Simulation summary

NbTiPb$_{2}$O$_{6}$ (No. 123) by PBEsol+DMFT → largest lasting moment of a d shell in the paramagnet 0.180 μB, largest instantaneous moment of a d shell 1.464 μB, mass enhancement of the quasiparticles 1.218
Cd2Zn3Se4Te (R3m), on the lattice of Mg2Zn3Se4Te by HSE → calculated band gap 0.83 eV
HgZnSe$_{2}$ (No. 8) by r²SCAN → energy of formation -0.54 eV per atom
NbV$_{4}$ (No. 166) by r²SCAN (remark: doubtful) → resistivity at 300 K 55.4 μΩ cm
PtW (No. 51) by HSE → energy of formation -0.28 eV per atom
Zr$_{4}$P$_{2}$Se$_{3}$S (No. 6), -1.5% uniaxial strain along [100] by HSE06+D3(BJ) → calculated band gap 0.00 eV
Ga$_{2}$Cu$_{6}$N (No. 225) by r²SCAN → volume 12.1 Å³ per atom
CuAl2-type Sn$_{2}$Fe by vdW-DF-C09 (remark: not the ground state) → net moment 0.56 μB per atom
Ag2CdSiSSe3 (Cm), +2% biaxial strain in the (001) plane by r²SCAN (remark: without LO-TO splitting) → top optical phonon 464 cm⁻¹
Sr2H4SeS3 (Cm), -3% uniaxial strain along [001] by r2SCAN+D3(BJ) (remark: without LO-TO splitting) → top optical phonon 2686 cm⁻¹
SnCdPbS$_{3}$ (No. 156) by GGA-PBEsol → energy of formation -0.52 eV per atom
PoAlGaSe4 (I-4) by PET-MAD-S 1.6 (machine-learned potential) → elastic constant C44 18.78 GPa, Poisson's ratio (Hill average) 0.160, longitudinal speed of sound in a polycrystal 3.003 km/s, transverse speed of sound in a polycrystal 1.911 km/s, elastic Debye temperature 207.2 K
AlGaInSb$_{3}$ (No. 156) by LDA → volume 30.1 Å³ per atom
KMgPCl6 (P312) by GGA-PBEsol → lowest optical phonon at the zone centre (negative if imaginary) 55.07 cm⁻¹, mean electronic relative permittivity 3.266, long-wavelength refractive index (mean over directions) 1.807, birefringence (extraordinary less ordinary index) -0.185
trigonal NbLiO$_{3}$, +3.6% shear strain between [0001] and [1-100] by GGA-PBEsol → calculated smallest direct gap 3.418 eV [measured: unstrained NbLiO3 (R3c): smallest direct gap 3.9 eV (single crystal, 298 K, direct transition)]
stannite Cu2CdSiTe4 (I-42m), +1.5% biaxial strain in the (001) plane by PET-OMAD-S (machine-learned potential) → lowest optical phonon at the zone centre (negative if imaginary) 41.87 cm⁻¹
Ba2SbBr (R-3m) by GLLB-SC → mean electron mass 0.46 electron masses
Zn2Si (Immm) by r²SCAN (remark: doubtful: two programs disagree under PBEsol) → mean Fermi velocity 13.23 10⁵ m/s
Ba4Mg2BiAsSb2 (Pm) by PET-MAD-S 1.6 (machine-learned potential) → volume 37.1 Å³ per atom
AgZr$_{2}$Lu$_{2}$ (No. 139), on the lattice of Sc2Zr2Ag by r²SCAN → mean distance to the nearest neighbour 3.059 Å, mean distance from the Lu site to its 12 nearest neighbours 3.151 Å
AuMo (No. 67) by LDA → volume 16.0 Å³ per atom
PtBaCs$_{2}$O$_{4}$ (No. 119) by AM05 → density of states within about 0.2 eV of the Fermi level 1.301 states/eV per atom
GaAl4P5 (I-4m2) by PET-OMAD-S+D3(BJ) (machine-learned potential) (remark: without LO-TO splitting) → top optical phonon 485 cm⁻¹
AgCu$_{4}$Sr (No. 160) by MACE-MPA-0 (machine-learned potential) → bulk modulus 57 GPa
MoN2 (P63/mmc), at 2.5 GPa by r²SCAN → volume 9.4 Å³ per atom
SrLiAs (No. 187) by TASK → mean electron mass 0.80 electron masses
CaSiF6 (R-3) by vdW-DF3-opt1 → volume 12.7 Å³ per atom
RhBaGeSi$_{2}$ (No. 107) by PET-OMat-S (machine-learned potential) → elastic constant C44 46.37 GPa, Poisson's ratio (Hill average) 0.335, longitudinal speed of sound in a polycrystal 4.418 km/s, transverse speed of sound in a polycrystal 2.200 km/s, elastic Debye temperature 269.2 K
WNbSiC$_{3}$ (No. 156), -1.6% biaxial strain in the (10-10) plane by r²SCAN → lowest optical phonon at the zone centre (negative if imaginary) 86.87 cm⁻¹
InCu$_{4}$Cr (No. 216) by GGA-PBEsol (remark: without LO-TO splitting) → top optical phonon 345 cm⁻¹
SbNO (No. 9), +1% biaxial strain in the (001) plane, other dimensions held by r²SCAN → lowest optical phonon at the zone centre (negative if imaginary) 130.4 cm⁻¹, mean electronic relative permittivity 3.877, long-wavelength refractive index (mean over directions) 1.969
NiRhSr (No. 74) by SevenNet-0 (machine-learned potential) → shear modulus (Hill average) 27.11 GPa, Young's modulus (Hill average) 73.62 GPa, Poisson's ratio (Hill average) 0.358, longitudinal speed of sound in a polycrystal 4.044 km/s, transverse speed of sound in a polycrystal 1.903 km/s, elastic Debye temperature 241.4 K